Simulation summary

According to ωB97M-V//ωB97X-D3(BJ), the gas-phase dissociation BCl2(OPh)⁺ → BCl2⁺ + OPh (remark: not checked against measurements) has a 0 K dissociation energy of 3.44 eV.
At the ωB97M-V//ωB97X-D3(BJ) level, the gas-phase dissociation MoO2Cl(OEt)⁺ → MoOCl(OEt) + O⁺ (remark: not checked against measurements; the ion is at best metastable) shows a 0 K dissociation energy of 9.39 eV.
At the ωB97M-V//ωB97X-D3(BJ) level, removal of one neutral fluorine atom from gaseous SbFBr⁻ to leave SbBr⁻ (remark: not checked against measurements; a ground state's spin is unsure) shows a 0 K dissociation energy of 4.42 eV.
According to ωB97M-V//ωB97X-D3(BJ), the dissociation of gaseous RhOF<sub>2</sub>⁺ into RhOF and F⁺ (remark: not checked against measurements; a ground state's spin is unsure) has a 0 K dissociation energy of 9.11 eV.
According to ωB97M-V//ωB97X-D3(BJ), the gas-phase dissociation AlCl3(PMe3)⁺ → AlCl3 + PMe3⁺ (remark: not checked against measurements) has a 0 K dissociation energy of 0.22 eV.
At the ωB97M-V//ωB97X-D3(BJ) level, gas-phase decomposition of the C<sub>5</sub>F<sub>10</sub>O⁻ anion to CF<sub>3</sub>⁻ and neutral (CF<sub>3</sub>)<sub>2</sub>CFCO (parent molecule: perfluoro(3-methyl-2-butanone)) (remark: not checked against measurements) shows a 0 K dissociation energy of 3.21 eV.
According to ωB97M-V//ωB97X-D3(BJ), the gas-phase dissociation Mo(EtCp)(CO)⁺ → Mo(CO) + EtCp⁺ (remark: not checked against measurements; a ground state's spin is unsure) has a 0 K dissociation energy of 5.90 eV.
At the ωB97M-V//ωB97X-D3(BJ) level, the gas-phase dissociation SiI⁻ → Si⁻ + I (remark: not checked against measurements) shows a 0 K dissociation energy of 3.13 eV.